Computed values

| formula | system | theory | remark | average initial-state O 1s core-level binding energy shift relative to the same atoms in the defect-free structure [eV] |
|---|---|---|---|---|
| amorphous InGaZnO4 of low density (4.75 g/cm³) | 10 non-hydroxyl O atoms (those within 4 Å of the defect) at interstitial H (charge +1; as a hydroxyl; nearest metals Zn at 2.6 Å, In at 2.6 Å, In at 2.7 Å, Ga at 3.3 Å and Ga at 3.6 Å) | DFT (r2SCAN) | not checked against measurements; a learned potential made the glass; includes a lasting rearrangement of the glass; without the cell's charged background, about 0.2 eV higher per unit of positive charge | 0.09 |